Mg-doped polar orthorhombic ZrO<sub>2</sub> (Pca2₁) with Mg on 3.12% of cation sites and charge-compensating vacancies on 1.56% of O sites, biaxially strained (+3%) (111) film, one Zr<sub>31</sub>MgO<sub>63</sub> special quasi-random supercell, monodomain state, direction 1 the long axis and direction 3 the polar axis, with P measured from fluorite / DFT (LDA) (remark: not checked against measurements; the polar phase is strongly distorted) / elastic constant C44 58 GPa / elastic constant C55 43 GPa / elastic constant C66 44 GPa
polar orthorhombic (Pca21) ZrO2 with Y on 3.12% of the cation sites, Ga on 3.12% of the cation sites and compensating vacancies on 1.56% of the O sites, stress-free, one quasi-random Zr30YGaO63 cell, single domain, axis 1 the long one and 3 along the polarization as counted from fluorite / r2SCAN+rVV10 (remark: not checked against measurements) / elastic constant C44 75 GPa / elastic constant C55 72 GPa / elastic constant C66 110 GPa
polar orthorhombic (Pca21) ZrO2, (101) film at -1% biaxial strain, single domain, axis 1 the long one and 3 along the polarization as counted from fluorite / DFT-PBEsol (remark: not checked against measurements) / elastic constant C44 85 GPa / elastic constant C55 90 GPa / elastic constant C66 128 GPa
polar orthorhombic (Pca21) Hf<sub>0.5</sub>Zr<sub>0.5</sub>O<sub>2</sub>, biaxially strained (+1%) (101) film, one Hf<sub>16</sub>Zr<sub>16</sub>O<sub>64</sub> special quasi-random supercell, monodomain state, direction 1 the long axis and direction 3 the polar axis, with P measured from fluorite / DFT-r2SCAN (remark: not checked against measurements) / elastic constant C44 88 GPa / elastic constant C55 81 GPa / elastic constant C66 121 GPa
Gd- and F-doped o-ZrO<sub>2</sub> (Pca2₁), Gd on 12.5% of cation sites and F on 6.25% of anion sites, unstressed, one Zr<sub>28</sub>Gd<sub>4</sub>O<sub>60</sub>F<sub>4</sub> special quasi-random structure, single-domain, long axis labelled 1, positive 3 along the polarization relative to the fluorite parent phase / DFT-r2SCAN (remark: not checked against measurements) / elastic constant C44 78 GPa / elastic constant C55 74 GPa / elastic constant C66 104 GPa
Y–Ge co-doped polar o-phase Hf<sub>0.5</sub>Zr<sub>0.5</sub>O<sub>2</sub> (Pca2_1) with Y on 12.5% and Ge on 6.25% of cation sites, compensated by vacancies on 3.12% of O sites, unstressed, one Hf<sub>13</sub>Zr<sub>13</sub>Y<sub>4</sub>Ge<sub>2</sub>O<sub>62</sub> special quasi-random structure, single-domain, long axis labelled 1, positive 3 along the polarization relative to the fluorite parent phase / r2SCAN+rVV10 (remark: not checked against measurements) / elastic constant C44 63 GPa / elastic constant C55 66 GPa / elastic constant C66 96 GPa
Ca-doped polar orthorhombic ZrO<sub>2</sub> (Pca2₁) with Ca on 3.12% of cation sites and charge-compensating vacancies on 1.56% of O sites, biaxially strained (+3%) (111) film, one Zr<sub>31</sub>CaO<sub>63</sub> special quasi-random supercell, monodomain state, direction 1 the long axis and direction 3 the polar axis, with P measured from fluorite / DFT-r2SCAN (remark: not checked against measurements; the polar phase is strongly distorted) / elastic constant C44 59 GPa / elastic constant C55 14 GPa / elastic constant C66 60 GPa
Ga- and F-doped o-ZrO<sub>2</sub> (Pca2₁), Ga on 3.12% of cation sites and F on 1.56% of anion sites, unstressed, one Zr<sub>31</sub>GaO<sub>63</sub>F special quasi-random structure, single-domain, long axis labelled 1, positive 3 along the polarization relative to the fluorite parent phase / DFT-r2SCAN (remark: not checked against measurements) / elastic constant C44 80 GPa / elastic constant C55 76 GPa / elastic constant C66 113 GPa